LDA run on HfO2, neutral Hf vacancy in a sheet, 36-site supercell finished: work function φ = 8.32 eV
PET-OMat-S (machine-learned potential) run on orthorhombic CuNiCo in Imm2, no. 44 (remark: without LO-TO splitting) finished: highest-frequency Γ mode without LO–TO splitting = 257 cm⁻¹
PBEsol run on orthorhombic Ti3NbC4 in Pmmm, no. 47, N substitutional on C (site 3 of 3), substituted fraction x = 1/16 finished: substitution energy = -1.87 eV
HSE06@PBE run on rhombohedral BiSbTe3 in R3m, no. 160, 2D slab, 3 monolayers (remark: doubtful) finished: ionization potential (IP) = 4.86 eV